First-principles data

InAl₃N₃P (space group Pm, no. 6) / r²SCAN / average distance from the P site to its 4 nearest neighbors: 2.328 angstrom
InGa₆P₄Sb₃ (space group Cm, no. 8) / r²SCAN / average distance from the P site to its 4 nearest neighbors: 2.430 angstrom